formula, symmetry, functional, plasma frequency [eV], rms Fermi velocity [×10⁵ m/s], resistivity times mean free path [×10⁻¹⁶ Ω m²], lowest plasma frequency [eV], highest plasma frequency [eV], resistivity times mean free path along best axis [×10⁻¹⁶ Ω m²]
KMnHfS3, Cmcm, r²SCAN, 2.18, 4.41, 47.7, 0.29, 3.11, 24.8